trigonal CsTm(SO₄)₂ in P3̄m1 by r2SCAN => mass per unit volume 3.78 g cm⁻³, signed distance to the hull of all other phases (positive above) -27 meV/atom
cubic Sr₄V₃TcO₁₂ (strontium vanadium technetium oxide) in Im3̄m by r2SCAN+U => mass per unit volume 5.67 g cm⁻³, signed distance to the hull of all other phases (positive above) 22 meV/atom
Cs5CrP2H2 in P42/m by r2SCAN+rVV10 => mass per unit volume 3.64 g cm⁻³, signed distance to the hull of all other phases (positive above) 69 meV/atom, cohesive energy 2.27 eV atom⁻¹, N(E_F) 0.35 per eV per atom
monoclinic Li₂Au₂P₂S₆ in C2/m by optB86b-vdW => mass per unit volume 4.41 g cm⁻³, signed distance to the hull of all other phases (positive above) 5 meV/atom